We ran r2SCAN+D3(BJ) on orthorhombic C4H10N2O4 in Pccn (+1% biaxial strain in the (010) plane) and found that its longest distance from O to its first shell of neighbours is 1.266 Å and its strain normal to the (010) plane is -0.789 %.

When monoclinic C4O2S4 in P2_1/c (at 1.5 GPa) is calculated with HSE06+D3, the longest distance from O to its first shell of neighbours is 1.211 Å and the change in volume is -12.22 %.

We ran hybrid DFT (HSE06) on MgMnMo2O8 in P2 (+0.5% biaxial strain in the (010) plane) and found that its longest distance from O to its first shell of neighbours is 2.183 Å and its strain normal to the (010) plane is -0.431 %.

When N2O in Pnma (at 6 GPa) is calculated with HSE06+D3, the longest distance from O to its first shell of neighbours is 1.184 Å and the change in volume is -27.81 %.

We ran DFT (r2SCAN) on orthorhombic Sn2VTi5O2 in Amm2 (at 9 GPa) and found that its longest distance from O to its first shell of neighbours is 2.072 Å and its change in volume is -5.511 %.

We ran DFT (r2SCAN) on monoclinic H2V2O5 in C2/m (+1.2% biaxial strain in the (001) plane) and found that its longest distance from O to its first shell of neighbours is 1.776 Å and its strain normal to the (001) plane is -0.109 %.

When monoclinic WMoZrO8 in Cm (+1.5% uniaxial strain along [010]) is calculated with DFT-PBEsol, the longest distance from O to its first shell of neighbours is 1.823 Å and the mean transverse strain is -0.949 %.

When monoclinic SnCuO2 in C2/m (-1.5% biaxial strain in the (010) plane) is calculated with r2SCAN+D3(BJ), the longest distance from O to its first shell of neighbours is 1.929 Å and the strain normal to the (010) plane is 0.354 %.

When triclinic KSeO4 in P-1 (+0.75% uniaxial strain along [100]) is calculated with hybrid DFT (HSE06), the longest distance from O to its first shell of neighbours is 1.615 Å and the mean transverse strain is -0.241 %.

We ran DFT (r2SCAN) on orthorhombic NbCr2TiO8 in C222 and found that its longest distance from O to its first shell of neighbours is 2.006 Å.

We ran DFT-PBEsol on triclinic TeSe3O in P1 (+1.5% uniaxial strain along [010]) and found that its longest distance from O to its first shell of neighbours is 2.148 Å and its mean transverse strain is -0.251 %.

When monoclinic WNiO4 in P2/c (+1% biaxial strain in the (010) plane) is calculated with DFT (r2SCAN), the longest distance from O to its first shell of neighbours is 2.117 Å and the strain normal to the (010) plane is -0.906 %.